Task: estimate the derived from HSE06, and from the study of a defect (r2SCAN, against HSE06's band edges, with one trapped carrier's self-interaction removed) result for K on Ba's site in Ruddlesden-Popper Ba2SnO4 (I4/mmm).
Answer: ΔE between dopant acceptor level EA and nearest band edge 0.83 eV

Task: estimate the RPBE result for the (111) surface of Pb7La (No. 225) (slab: large).
Answer: DFT-RPBE adsorption energy E_ads of F -1.75 eV